DFT results

Calculations on Ga3Ge in No. 225 with PBEsol yield an elastic stiffness c11 of 56.77 GPa, an elastic stiffness c12 of 62.81 GPa and an elastic stiffness c44 of 11.89 GPa.

With PBEsol, we obtain for AgAlS2 in No. 156 ((11-20) in-plane biaxial strain of +1.5%) a lowest Γ-point phonon frequency excluding acoustic modes (imaginary reported as negative) of 34.55 1/cm, an average high-frequency dielectric constant of 8.046 and a long-wavelength index of refraction (isotropic average) of 2.837. Measurements on unstrained AgAlS2 (chalcopyrite, I-42d) find a refractive index of 2.3.